Computed values

When Cl_Te in triclinic Ag2Te2Se (space group P-1, No. 2) (1 in 14) is calculated with DFT-PBEsol, the density of states within about 0.4 eV of the Fermi level is 0.465 states/eV per atom.
We ran DFT (LDA) on Cu3AsSe4 (space group I-42m) (remark: doubtful: the average over energy may be far from the value at the Fermi level itself, and can even change the other way) and found that its density of states within about 0.4 eV of the Fermi level is 0.393 states/eV per atom.
When anti-CdI2-type Ta2C is calculated with rev-vdW-DF2, the density of states within about 0.4 eV of the Fermi level is 0.291 states/eV per atom.
We ran DFT-PBEsol on V_Hf[0] in rock salt HfC (54-atom cell) (remark: doubtful: the cell's symmetry or starting geometry may have kept it from a lower structure) and found that its density of states within about 0.4 eV of the Fermi level is 0.222 states/eV per atom.